According to r²SCAN+rVV10, a surface Hf atom (bonded to 6 O, and to N of the adsorbate; 1.7 Å below the adsorbate-free surface's top heavy atom) beside the adsorbed product of the step O-H* + O-Hf(NEtMe)3* → (O)2Hf(NEtMe)2* + HNEtMe (earlier: Hf(NEtMe)4 binds at O-H and loses NEtMe as HNEtMe) on hydroxylated monoclinic HfO2(-111) surface (2.3 terminal OH/nm², 2.3 bridging OH/nm²) (coverage = 0.76/nm2) (remark: the product may have lower forms) has a shortest bond length Hf-O of 2.09 Å, a longest bond length Hf-O of 2.29 Å and a bond length Hf-N (to the adsorbate) of 2.35 Å.